DFT results

Compound, Symmetry, System, Method, Remark, Result, measured
TiO₂, P4₂nm, -, PBE, doubtful, directional harmonic mean hole mass ⟨1/m_h*⟩⁻¹ 3.096 m0, "TiO2 (anatase, I41/amd): hole mass = 0.8 m_e (298 K)"
BaSrZr2O6, Amm2, -1.5% biaxial strain in the (100) plane, PBEsol, doubtful, directional harmonic mean hole mass ⟨1/m_h*⟩⁻¹ 1.234 m0, -
SnPtS4, P3m1, -, GLLB-SC, -, directional harmonic mean hole mass ⟨1/m_h*⟩⁻¹ 1.269 m0, -
YSb₂BN₄, Cm, under 6 GPa, PBEsol, -, directional harmonic mean hole mass ⟨1/m_h*⟩⁻¹ 0.734 m0, -
Ga5Al3Se8, P3m1, +2% biaxial strain in the (0001) plane, r²SCAN+D3(BJ), -, directional harmonic mean hole mass ⟨1/m_h*⟩⁻¹ 0.385 m0; total energy per atom referenced to zero strain 7.345 meV/atom; mean biaxial stress (tension positive) 2.314 GPa, -
InGaO₃, R32, "under biaxial strain of +2.4% in the (0001) plane, other dimensions fixed", RPBE, doubtful, directional harmonic mean hole mass ⟨1/m_h*⟩⁻¹ 1.739 m0, -
ZrS₂, P3̄m1, (0001)-plane biaxial strain: -0.5%, TASK, -, directional harmonic mean hole mass ⟨1/m_h*⟩⁻¹ 0.688 m0, -
PbHfO₃, I4/m, -, PBE, -, directional harmonic mean hole mass ⟨1/m_h*⟩⁻¹ 1.250 m0, -
Na6SbAsO8, P23, -, SCAN, -, directional harmonic mean hole mass ⟨1/m_h*⟩⁻¹ 4.142 m0, -
YScO₃, P2/m, (001)-plane biaxial strain: +0.5%, PBE, -, directional harmonic mean hole mass ⟨1/m_h*⟩⁻¹ 0.907 m0; total energy per atom referenced to zero strain 0.208 meV/atom; mean biaxial stress (tension positive) 0.643 GPa, -
RbKNb₂O₆, P4/mmm, "uniaxial ε_[001] = +1.6%, ε_⊥ = 0", PBE, doubtful, directional harmonic mean hole mass ⟨1/m_h*⟩⁻¹ 1.533 m0, -
α-Ga₄GeO₈, C2/m, -, PBEsol, -, directional harmonic mean hole mass ⟨1/m_h*⟩⁻¹ 3.123 m0, -
Ag₂BiO₃, Pc, shear strain of +2.25% between the [100] and [010] directions, r2SCAN, -, directional harmonic mean hole mass ⟨1/m_h*⟩⁻¹ 1.215 m0; total energy per atom referenced to zero strain 0.478 meV/atom; shear stress component 0.441 GPa, -
K₃Cd₂Cl₇, I4/mmm, -, LDA, doubtful, directional harmonic mean hole mass ⟨1/m_h*⟩⁻¹ 1.797 m0, -
ordered In₀.₇₅Al₀.₂₅N, Pm, (001)-plane biaxial strain: -3%, r2SCAN, -, directional harmonic mean hole mass ⟨1/m_h*⟩⁻¹ 0.299 m0; total energy per atom referenced to zero strain 22.27 meV/atom; mean biaxial stress (tension positive) -8.277 GPa, -
NaSrLaTeO₆, F4̄3m, -, r2SCAN, doubtful, directional harmonic mean hole mass ⟨1/m_h*⟩⁻¹ 1.313 m0, -
BVO4, I-4, -, r2SCAN, doubtful, directional harmonic mean hole mass ⟨1/m_h*⟩⁻¹ 2.205 m0, -
ordered Sc₀.₆In₀.₄N, C2/m, -, PBE, doubtful, directional harmonic mean hole mass ⟨1/m_h*⟩⁻¹ 0.499 m0, -
Mg₅ZnO₆, P6̄m2, -, PBE+rVV10L, -, directional harmonic mean hole mass ⟨1/m_h*⟩⁻¹ 2.790 m0, -
Ag₂TaNbO₆, R3, -, PBE, -, directional harmonic mean hole mass ⟨1/m_h*⟩⁻¹ 1.846 m0, -
In3GaTeSe3, Pm, -1.5% biaxial strain in the (001) plane, r²SCAN+D3(BJ), -, directional harmonic mean hole mass ⟨1/m_h*⟩⁻¹ 0.262 m0; total energy per atom referenced to zero strain 3.757 meV/atom; mean biaxial stress (tension positive) -1.345 GPa, -
ordered Al₀.₇₅In₀.₂₅P, P4̄3m, -, GLLB-SC, -, directional harmonic mean hole mass ⟨1/m_h*⟩⁻¹ 0.391 m0, -
ordered Sn₀.₇₅Si₀.₂₅O₂, R3̄, (0001)-plane biaxial strain: +2.4%, mBJ, doubtful, directional harmonic mean hole mass ⟨1/m_h*⟩⁻¹ 2.232 m0, -
LuInGa2O6, R3, +0.8% biaxial strain in the (0001) plane, PBEsol, doubtful, directional harmonic mean hole mass ⟨1/m_h*⟩⁻¹ 2.574 m0, -
BaO, P4/nmm, on the lattice of PbO, PBE+D3(BJ), -, directional harmonic mean hole mass ⟨1/m_h*⟩⁻¹ 1.508 m0; single-crystal elastic constant C11 41.00 GPa; single-crystal elastic constant C12 130.2 GPa; single-crystal elastic constant C13 44.41 GPa; single-crystal elastic constant C33 17.23 GPa, -
Rb₂KAsF₆, Fm3̄m, shear strain of +0.75% between the [001] and [110] directions, r2SCAN, doubtful, directional harmonic mean hole mass ⟨1/m_h*⟩⁻¹ 2.066 m0, -
chalcostibite-type CuSbSe₂, -, (001)-plane biaxial strain: +3%, GLLB-SC, -, directional harmonic mean hole mass ⟨1/m_h*⟩⁻¹ 2.178 m0, -
monoclinic ZrO₂, -, (001)-plane biaxial strain: -3%, vdW-DF-cx, doubtful, directional harmonic mean hole mass ⟨1/m_h*⟩⁻¹ 2.109 m0, -
Ag₅Ti₂F₁₃, C2/m, (001)-plane biaxial strain: +1%, RPBE, doubtful, directional harmonic mean hole mass ⟨1/m_h*⟩⁻¹ 4.591 m0, -
ordered In₀.₅Ga₀.₅P, P3m1, -, WC, -, directional harmonic mean hole mass ⟨1/m_h*⟩⁻¹ 0.194 m0, -
SiO₂, Ima2, "under biaxial strain of +2% in the (001) plane, other dimensions fixed", PBEsol, doubtful, directional harmonic mean hole mass ⟨1/m_h*⟩⁻¹ 4.726 m0, -
Cs2TeSe2, Cmc21, -0.8% uniaxial strain along [010], GLLB-SC, -, directional harmonic mean hole mass ⟨1/m_h*⟩⁻¹ 2.354 m0, -